First-principles data

compound & symmetry & case & theory & remark & result \\
\hline
CaF2 & Fm-3m & point defect O_F & DD-RSH-CAM & the carriers may be the host's own; a charge may not be stable; the host's gap may be too wide; this method missed its lab check & transition level above valence band (+3/+2) 2.28 eV; transition level below conduction band (+3/+2) 11.06 eV; transition level above valence band (+2/+1) 3.28 eV; transition level below conduction band (+2/+1) 10.06 eV \\
Rh(acac)3 + O → Rh(CH3C(O)CHC(CH2)O)(acac)2 + OH (reactants and products adsorbed on Rh(211)) & - & acac: acetylacetonate & r²SCAN+rVV10//rev-vdW-DF2 & the same calculation in rev-vdW-DF2 missed its lab check; the slab's lower magnetic state isn't used & activation barrier from the separately adsorbed reactants 0.91 eV \\
the gas-phase dissociation ScHCl2 → ScHCl + Cl & - & - & PBE0-D3(BJ)//ωB97X-D3(BJ) & not checked against measurements & bond dissociation energy at 0 K 5.16 eV \\
initially bare AlN(10-10), after adsorbing 9.7 HF per nm² & - & reaction HF(g) → HF(surface, split or whole), 0.93 nm² cell & (RPA+rSE)@PBEsol//r²SCAN+rVV10 & not checked against measurements; a rebuilt layer, which a real surface needn't reach & mean reaction energy (from zero up to this coverage) -2.73 eV \\
a Ga dangling bond (backed by two As and one O) with added Cl near the interface of Al2O3 on cation-terminated In0.5Ga0.5As(001) & - & 0.4 Å into the In0.5Ga0.5As from interface 1, the upper cation-terminated (001) face of In0.5Ga0.5As against Al2O3 & DFT (r2SCAN) & one site in one model; the site was built around H, so may be tight; a lower structure may be missing; not checked against measurements & binding energy (positive if bound) relative to a free Cl atom (charge 0 before and after) 4.09 eV; binding energy (positive if bound) relative to a free Cl atom (Fermi level at the VBM of In0.5Ga0.5As) 3.53 eV; binding energy (positive if bound) relative to a free Cl atom (Fermi level at mid-gap of In0.5Ga0.5As) 3.63 eV; binding energy (positive if bound) relative to a free Cl atom (Fermi level at the CBM of In0.5Ga0.5As) 3.72 eV \\
Si & - & O_i-Al_Si pair, charge 0, spin 1/2, about Cs symmetry, nucleus: Si with 4 Si at 2.36 to 2.37 Å, 3.66 Å from the atom with the most spin, mean of 2 alike & r²SCAN on HSE06 geometries & this charge is never the stable one; probably depends on the cell's size; sensitive to the k-mesh; the isotropic part lacks core polarization & isotropic ²⁹Si hyperfine coupling a -8.41 MHz; axial ²⁹Si hyperfine coupling b (A∥ = a + 2b) -3.34 MHz \\
wurtzite GaN with Y on 8.33% of the cation sites & - & (0001) film at -2% biaxial strain, one quasi-random Ga44Y4N48 cell & r²SCAN+rVV10 & this method missed its lab check & optical permittivity perpendicular to c 5.47; optical permittivity along c 5.75 \\
F_O defect in amorphous InGaZnO4 & - & 3-site mean, nearest neighbours of the replaced O: 3 In, 1 Ga & hybrid DFT (HSE06) & a learned potential made the glass; not checked against measurements; some sites trap no further electrons; some of its traps are shallow in r2SCAN, and may ionise in a larger cell & transition level below conduction band (+1/-1) -1.14 eV \\